Calculated properties

Calculations on TlInSe2 (space group R-3m) (temperature: 600, carriers: electrons, doping: 19) with AMSET in r²SCAN with spin-orbit coupling yield a thermoelectric power from AMSET for 10¹⁹ electrons/cm³ at 600 K of -221 μV K⁻¹.
With AMSET without the carriers' screening of phonons (r²SCAN's bands fitted to HSE06's, with spin-orbit coupling), we obtain for AgScTe2 (space group R-3m) (temperature: 600, bands: hse06, carriers: electrons, doping: 19) a thermoelectric power from AMSET for 10¹⁹ electrons/cm³ at 600 K of -458 μV K⁻¹.